We ran DFT-LDA on TlKRb2Cl4 (P2/m, #10) and found that its ΔE_f is -1.9 eV atom⁻¹.

We ran DD-RSH-CAM on Cd3MgSSe3 (R3m, #160) ((0001) in-plane biaxial strain of +2%) and found that its calculated energy gap is 2.3 eV.

When AlGa2N2P (Imm2, #44) ((001) in-plane biaxial strain of +0.8%) is calculated with HSE06 hybrid DFT, the calculated energy gap is 1.1 eV.

We ran SevenNet-0 (machine-learned potential) on PrInSe2 (Amm2) and found that its ΔE_f is -1.2 eV atom⁻¹.